Formula, Case, Theory, Remark, Activation energy relative to the separately adsorbed reactants [eV]
the reaction Ir(MeCp)(cod)* + O* → Ir(MeCp)* + cyclo[CH(O)CH2CH2CHCHCH2CH2CH]* on Ir(111) precovered with 5.0 O per nm², "1.61 nm² cell, cod: 1,5-cyclooctadiene", r2SCAN+rVV10//rev-vdW-DF2, the same calculation in rev-vdW-DF2 missed its lab check on clean surfaces' barriers; DFT didn't follow the whole path, 2.44